Calculated properties

formula & symmetry & case & functional & result \\
\hline
N₄NbTa₂Ti & P2/m, No. 10 & constrained to the ZrTa₂NbN₄ lattice & GGA-PBEsol & density of states within about 0.2 eV of the Fermi level 0.464 states/eV per atom \\
Ag₂NiO₂ & R3̄m, No. 166 & - & GGA-PBE & density of states within about 0.2 eV of the Fermi level 0.513 states/eV per atom; spin polarisation near the Fermi level 62.60 %; largest spin moment on one atom 0.515 μB \\
Mn3Pt3SbP2 & P-6 & on the lattice of Mn3Ni3SbP2 & GGA-PBE & density of states within about 0.2 eV of the Fermi level 0.570 states/eV per atom; spin polarisation near the Fermi level -60.89 %; largest spin moment on one atom 2.317 μB \\
Au2Ga & I4/mmm & - & PBEsol+D3(BJ) & density of states within about 0.2 eV of the Fermi level 0.272 states/eV per atom; mean Fermi velocity 10.72 10⁵ m/s \\
P₂S₆TiV & - & nanosheet, strained +0.8% along both in-plane axes & LDA & density of states within about 0.2 eV of the Fermi level 0.320 states/eV per atom; spin polarisation near the Fermi level -94.12 %; largest spin moment on one atom 1.399 μB; energy relative to the unstrained cell 0.923 meV/atom; mean in-plane stress, positive in tension 0.747 N/m \\
CoGeNiSi & Pm, No. 6 & uniaxially strained by +2% along [001] & rSCAN & density of states within about 0.2 eV of the Fermi level 0.341 states/eV per atom \\
Au₅K & P6/mmm, No. 191 & - & revPBE & density of states within about 0.2 eV of the Fermi level 0.200 states/eV per atom \\
L12 Ag₃Au & Pm3̄m, No. 221 & - & WC & density of states within about 0.2 eV of the Fermi level 0.261 states/eV per atom \\